First-principles data

## monoclinic HfO2 (P21/c), S on O's site next to interstitial Cu, charge -1, on the O site with 3 Hf at 2.04 to 2.14 Å
r²SCAN results
remark: such values missed their lab check, which had only other elements; the frozen core may make Hf's shifts 10 to 20% too large
initial-state Hf 4f core-level shift ΔE_B with respect to the perfect crystal for the atom at 5.0 Å from the defect centre: -0.41 eV
initial-state Hf 4f core-level shift ΔE_B with respect to the perfect crystal for the atom at 5.2 Å from the defect centre: -0.42 eV